compound & symmetry & case & functional & remark & result \\
\hline
Pt9ZnSn2 & P4/mmm & neutral Zn-on-Pt antisite (site 3 of 4), 24-atom cell & DFT (PBEsol) & - & density of states within about 0.4 eV of the Fermi level 0.435 states/eV per atom \\
K4NaAt5 & R-3m & neutral At vacancy (site 2 of 3), 30-atom cell, from the pure elements & HSE06 hybrid DFT & doubtful: it includes the strain energy of another functional's geometry & formation energy 3.86 eV \\
Mg$_{2}$SiZn & Amm2 & (010) surface plane, 5.8 Å thick layer & HISS & - & work function 4.17 eV \\
Au$_{2}$Ga$_{2}$Zn & P-3m1 & - & DFT (PBEsol) & - & volume 17.6 Å³/atom \\
AuPd$_{2}$Sn$_{4}$ & R-3m & - & DFT (PBEsol) & - & density of states within about 0.2 eV of the Fermi level 0.342 states/eV per atom; shear modulus (Hill average) 27.41 GPa; Young's modulus (Hill average) 75.25 GPa; elastic constant C11 126.7 GPa; elastic constant C12 88.05 GPa; elastic constant C13 73.07 GPa \\
Ga4TeSeS2 & - & sheet & r2SCAN meta-GGA & - & hole mass (harmonic mean over directions) 0.232 m_e; highest zone-centre vibration of the computed cell 340.1 cm⁻¹; energy of mixing from Ga2SeS and Ga2TeS as such sheets 8.617 meV/atom \\
CdAs2 & I4122 & Ta substituting for Cd, 1 in 8 & AM05 & doubtful: it includes the strain energy of another functional's geometry & substitution energy 2.46 eV \\
Ga$_{6}$RhSr$_{2}$ & - & slab cut parallel to the (10-10) plane, thickness t ≈ 10 Å (ordered-cell indices), In substitution at the outermost Ga sites & DFT (PBEsol) & - & work function 2.96 eV \\
MgZn2O3 & P21/m & Cd substituting for Zn (site 2 of 2), 1 in 8 & r2SCAN meta-GGA & - & substitution energy 1.26 eV \\
CsYCdBr6 & P312 & (11-20) surface, 14.3 Å film & r2SCAN meta-GGA & - & ionization potential 7.10 eV \\
N$_{3}$ScY$_{2}$ & Immm & - & MACE-MPA-0 (machine-learned potential) & - & formation energy -1.77 eV/atom \\
FeTi$_{2}$V & P4/mmm & $\mathrm{Mn_{V}}$, 1-in-8 replacement & r2SCAN meta-GGA & - & substitution energy -0.57 eV \\
S$_{3}$Ti & P2$_{1}$/m & $\mathrm{Be_{S}}$ (site 3 of 3), 1-in-24 replacement & r2SCAN+rVV10 & doubtful: the moment doesn't fit the electron count, so bands are partly filled on this k-mesh & net spin moment of the cell 0.823 μB; largest spin moment on one atom 0.292 μB \\
BrF$_{2}$KPb & C2/c & - & DFT-LDA & - & calculated widest gap near the Fermi level 3.937 eV; calculated gap between filled and empty levels 3.937 eV \\
clinopyroxene CoGeO$_{3}$ & - & (001) surface plane, 7.4 Å thick layer & r2SCAN meta-GGA & - & magnetic moment 0.60 μB/atom \\
NaNiO$_{2}$ & P2$_{1}$/c & (010) surface plane, 6.0 Å thick layer & r2SCAN meta-GGA & - & surface energy 1.22 J/m2 \\
As$_{2}$AuTi$_{6}$ & P-62m & (10-10) surface plane, 18.2 Å thick layer & r2SCAN meta-GGA & - & work function 4.05 eV \\
In$_{2}$N$_{6}$Sc$_{3}$Y & P2/m & $\mathrm{C_{N}}$ (next to 4 In and 2 Sc), 1-in-12 replacement & DFT (PBEsol) & doubtful: the moment doesn't fit the electron count, so bands are partly filled on this k-mesh & calculated widest gap near the Fermi level 0.424 eV; calculated gap between filled and empty levels 0.000 eV \\
MgScAu2Si2 & Amm2 & Sn substituting for Si, 1 in 8 & DFT-LDA & - & density of states within about 0.4 eV of the Fermi level 0.315 states/eV per atom \\
CdGa$_{2}$Se$_{2}$Te$_{2}$ & P1 & neutral $\mathrm{Va_{Ga}}$ (site 2 of 2), supercell of 35 atoms & HSE06 hybrid DFT & - & calculated gap between filled and empty levels 0.630 eV; net spin moment of the cell 1 μB; largest spin moment on one atom 0.351 μB \\
As$_{2}$Ga$_{6}$NP$_{3}$ & P1 & neutral $\mathrm{N_{P}}$ (site 2 of 3), 24-atom cell, chemical potentials of the pure elements & MACE-MPA-0 (machine-learned potential) & - & formation energy 1.32 eV \\
AsNa$_{6}$O$_{12}$Rb$_{3}$Sb$_{2}$ & I222 & - & HSE06 hybrid DFT & doubtful: it includes the strain energy of another functional's geometry & energy of mixing from RbNa2SbO4 and RbNa2AsO4 in the I-42m structure 3.252 meV/atom \\
Ag$_{2}$Au$_{3}$Ba$_{3}$ & Cmcm & - & DFT-LDA & - & calculated band gap 0.00 eV \\
SnPtGe & F-43m & neutral Ge-on-Sn antisite, 24-atom cell & rSCAN & - & density of states within about 0.4 eV of the Fermi level 0.366 states/eV per atom \\
Hf$_{2}$N$_{5}$TiZr$_{2}$ & I4mm & (110) surface plane, 6.7 Å thick layer & HSE06 hybrid DFT & doubtful: it includes the strain energy of another functional's geometry & surface energy 1.46 J/m2 \\
Ca$_{2}$CrN$_{3}$ & P-1 & - & HSE06 hybrid DFT & - & calculated widest gap near the Fermi level 2.049 eV; calculated gap between filled and empty levels 2.049 eV \\
HfTiAuCu & P4mm & (110) surface, 4.6 Å film & DFT (PBEsol) & - & work function 4.32 eV \\
In$_{3}$Pd$_{2}$ & P-3m1 & $\mathrm{Fe_{Pd}}$, 1-in-12 replacement & DFT (PBEsol) & - & substitution energy 1.79 eV \\
Al$_{2}$As$_{3}$In$_{2}$Sb & P3m1 & $\mathrm{Se_{Sb}}$, 1-in-4 replacement & r2SCAN meta-GGA & doubtful & substitution energy -0.22 eV \\
CuRu$_{2}$Ti$_{3}$ & P4/mmm & (101) surface plane, 8.7 Å thick layer & r2SCAN meta-GGA & - & density of states within about 0.2 eV of the Fermi level 0.892 states/eV per atom \\
hexagonal NTa$_{2}$ & P-31m & $\mathrm{Ga_{Ta}}$, x_Ga = 5.56% & HSE06 hybrid DFT & - & density of states within about 0.4 eV of the Fermi level 0.265 states/eV per atom \\
B2 VRu & Pm-3m & Zn substituting for V, 1 in 16 & DFT (PBEsol) & - & substitution energy -0.80 eV \\